First-principles data

Formula	Symmetry	Functional	N(E_F) [per eV per atom]
Ga5IrCo4	P4/mmm, no. 123	r2SCAN	0.28
Pd2La2Ge	Immm, no. 71	r2SCAN	0.26
Ba4AgTe3	Pmmm	r²SCAN+rVV10	0.70
AuSc6Sb2	P-62m, no. 189	r2SCAN	0.63